Calculated properties

1. surface reaction CHCHO(ads) + O(ads) → CHCO(ads) + OH(ads) on W(110): r²SCAN+rVV10//rev-vdW-DF2 (remark: not checked against measurements) reaction energy for separately adsorbed reactants and products 0.75 eV
2. the reaction CH3C(O)NCH* → CH3C(O)NC* + H* on Co(0001): RPBE//rev-vdW-DF2 (remark: not checked against measurements) reaction energy for separately adsorbed reactants and products -0.44 eV
3. amorphous SiO2 surface with an OH density of 4.1 nm⁻², reaction O-H* + Mo(PhEt)2 → O-Mo(PhEt)(PhEt·H)* (Mo(PhEt)2 = bis(ethylbenzene)molybdenum) at a full inhibitor layer of acetic acid (bound by AcOH + OH* → C2H3O2* + H2O; 3.4 per nm²), less one molecule per cell,, supercell area of 1.45 nm²: optB88-vdW//r²SCAN+rVV10 (remark: not checked against measurements; one patch of a glass that a learned potential made; the slab has a lower form) adsorbed-product state energy with respect to the isolated reactants 0.22 eV
4. dissociation of adsorbed CCHNHC into adsorbed CCHNC and H on Ni(111): optB88-vdW//rev-vdW-DF2 (remark: not checked against measurements) reaction energy for separately adsorbed reactants and products 0.06 eV
5. F atom transfer from adsorbed SiF2I to the Si-terminated Mo3Si(110) surface, leaving SiFI*: r²SCAN+rVV10//rev-vdW-DF2 (remark: not checked against measurements) reaction energy for separately adsorbed reactants and products 0.47 eV
6. the reaction Ru(CH3CH(CH2)CH3)Cl(CO)3* + H* → RuCl(CO)3* + CH3CH(CH3)CH3* on Al-terminated RuAl(100): rev-vdW-DF2 (remark: this method puts whole depositions too far uphill) reaction energy for separately adsorbed reactants and products -0.94 eV
7. reaction TiCpCl3* + Si* → TiCpCl2* + SiCl* on Si-terminated C54-TiSi2(111): RPBE//rev-vdW-DF2 (remark: this method puts whole depositions too far uphill; the surface itself rearranges) reaction energy for separately adsorbed reactants and products 0.17 eV
8. clean TiN(100), reaction BuSH → SH* + C4H9* (BuSH = butanethiol), supercell area of 1.16 nm²: r²SCAN+rVV10 (remark: not checked against measurements) adsorbed-product state energy with respect to the isolated reactants -1.64 eV
9. reaction MoO2Cl2* + H* → MoO2Cl* + HCl* on Si-terminated Mo5Si3(110): optB88-vdW//rev-vdW-DF2 (remark: this method puts whole depositions too far uphill) reaction energy for separately adsorbed reactants and products 1.09 eV
10. Mo(HF)NF3* dissociation to MoNF3* + HF* on β-Mo2N(001) (Mo/N termination): r²SCAN+rVV10//rev-vdW-DF2 (remark: this method puts whole depositions too far uphill) reaction energy for separately adsorbed reactants and products -0.05 eV
11. Si0.5Ge0.5(001)-(2×1) at the Si in-plane lattice parameter (ε = −2.0%), otherwise clean, reaction PH* → P* + H* (decomposition of an adsorbed fragment; the group's H moves to a surface Si atom that is two bonds from its site) bridging the two atoms of one dimer (Si and Si), surface supercell of 2.36 nm²: rev-vdW-DF2//r²SCAN+rVV10 (remark: not checked against measurements; one random arrangement of the alloy; the path was followed in a higher electronic state) reaction energy, E(products) − E(reactants) 0.07 eV
12. free sheet of graphene, etch step ClF3(g) → ClF2 (near the surface, with no covalent bond to it) + F (on 1 C), where the ClF2 is held as an anion (ClF3 breaking its Cl-F bond), cell area 1.30 nm²: rev-vdW-DF2//r²SCAN+rVV10 (remark: not checked against measurements) ΔE from the separated reactants to the product -0.72 eV